Calculated properties

monoclinic HfO2 (P21/c), S on O's site next to a vacancy of O, charge +1, spin 1/2, on the O site with 3 Hf at a mean 2.08 Å and the O site with 3 Hf at a mean 2.08 Å, about C1 symmetry, nucleus: Hf with 6 O at 2.03 to 2.28 Å and 1 S at 2.50 Å, 5.95 Å from the atom with the most spin by r2SCAN on HSE06 geometries (remark: hardly checked against measurements for such a metal; the orbital term is left out, and may be large; the isotropic part lacks core polarization) -> A_iso(¹⁷⁷Hf) 46.2 MHz, axial part (A∥ − A_iso)/2 of the ¹⁷⁷Hf hyperfine tensor 2.60 MHz
ordered Hf0.5Zr0.5O2 (Pc), nearest-neighbor La_Zr–Si_Hf pair, polar orthorhombic phase, Hf and Zr in alternate (001) planes, charge 0, spin 1/2, about C1 symmetry, nucleus: Hf with 7 O at 1.99 to 2.25 Å, 1.99 Å from the atom with the most spin by PBEsol on HSE06 geometries (remark: a lower, rearranged state exists; the isotropic part lacks core polarization) -> A_iso(¹⁷⁷Hf) -18.3 MHz, axial part (A∥ − A_iso)/2 of the ¹⁷⁷Hf hyperfine tensor -0.44 MHz